tetragonal P42/nmc HfO2 with Y and Nb substituting 6.25% and 6.25% of the cations, respectively, in-plane cell vectors of the polar phase's (001) plane scaled by -2% biaxial strain, own orientation of lowest energy, one special quasi-random Hf28Y2Nb2O64 cell by r²SCAN+rVV10 (remark: the tetragonal cell is distorted, and is tetragonal only on average) -> mean bond length at Nb sites 1.911 angstrom